CoAgZn2 (P4/mmm) | r2SCAN meta-GGA (remark: With all its spins parallel, the crystal lies 89 meV per spin above this order in r2SCAN, which is far less than in the model. So its spins don't follow the model, and none of these values can be relied on) | Néel temperature: 350 K | smallest spin wave velocity: 35 km/s
monoclinic Ba3NF3 (P21/m), substitutional O on the N site, Δμ from equilibrium with the host's decomposition products | r2SCAN with HSE06 band edges (remark: further charges may be stable) | formation energy with the Fermi level at midgap: -0.13 eV
NbMoIr2 (P4/mmm), 193Ir Mössbauer spectrum | r2SCAN meta-GGA | quadrupole splitting (QS) at the Ir site: 0.54 mm/s | principal component of the electric field gradient at the iridium site: 3.27 ×10²¹ V/m² | electric field gradient asymmetry η at the iridium nucleus: 0.64
monoclinic SnPuCuS3 (P21/m) | r2SCAN meta-GGA | hull distance: 48 meV per atom
Fe5Ni3 (Fmmm) | r2SCAN meta-GGA (remark: elastically unstable) | second-order elastic constant C55: -24.7 GPa
rhombohedral perovskite AlLaO3, complex of substitutional Hf on the Al site and substitutional Hf on the Al site | HSE06 hybrid DFT (remark: shallow levels aren't counted) | highest stable charge state q_max: 2 e
LaSc(BO3)2 (R-3), electrons | HSE06 + spin-orbit coupling | absolute Seebeck coefficient S(T = 600 K) at doping level N = 1e+18 cm⁻³: -740 uV/K | absolute Seebeck coefficient S(T = 600 K) at doping level N = 1e+19 cm⁻³: -542 uV/K | absolute Seebeck coefficient S(T = 600 K) at doping level N = 1e+20 cm⁻³: -345 uV/K | absolute Seebeck coefficient S(T = 600 K) at doping level N = 1e+21 cm⁻³: -157 uV/K
orthorhombic TaCu2RbTe4 (Ama2) | r2SCAN + spin-orbit coupling (remark: The undoped crystal's own electrons and holes change the coefficient by 10 μV/K or more up to 10¹⁸ per cm³ at 900 K, and the second set's often at heavier doping and lower temperature too. Those values hang on the gap, and on giving electrons and holes the same relaxation time. r2SCAN usually makes a gap too narrow. HSE06 gives these bands a gap of 1.70 eV) | Seebeck coefficient S (undoped, DOS scattering, 600 K): 951 uV/K
scheelite NbLuO4, native Nb interstitial, optimal growth conditions for forming the defect | r2SCAN with HSE06 band edges (remark: further charges may be stable) | formation energy E_f of the defect with charge -1 for a Fermi level at the top of the valence band: 8.19 eV
Ca3Pm2UN6 (C2/m) | r2SCAN meta-GGA (remark: 4f levels left out) | spin-orbit-corrected formation energy per atom: -1.584 eV/atom
monoclinic Hf4Ca3SrO12 (Pm), substitutional Li on the Sr site | DD-RSH-CAM | charge-state transition level (1-/0) referenced to the VBM: 1.79 eV | charge-state transition level (1-/0) under the CBM: 5.73 eV
Ag2MnTeO6 (R3), at 300 K | r2SCAN+U | cubic anharmonic force as a percentage of the harmonic force at classical thermal displacements: 15 | % of heat-carrying phonon scattering from 4ph processes: 15 | tunnelling contribution as a percentage of thermal conductivity: 11